| crystal | system | functional | result |
|---|---|---|---|
| wurtzite gallium mononitride | Mn_Ga-Be_Ga, charge -1, spin 2, about Cs symmetry | PBEsol on HSE06 geometries | net unpaired spin on all beryllium atoms combined 0.02 electrons; net unpaired spin on all gallium atoms combined 0.14 electrons; net unpaired spin on all manganese atoms combined 3.55 electrons; net unpaired spin on all nitrogen atoms combined 0.29 electrons |
| 4H-carborundum | P_C-Be_Si, 4H polytype, charge 0, spin 1/2, on the hexagonal site of Si and the quasi-cubic site of C, about C1 symmetry | DD-PBE0 on HSE06 geometries | net unpaired spin on all beryllium atoms combined 0.06 electrons; net unpaired spin on all carbon atoms combined 0.61 electrons; net unpaired spin on all phosphorus atoms combined 0.23 electrons; net unpaired spin on all silicon atoms combined 0.10 electrons |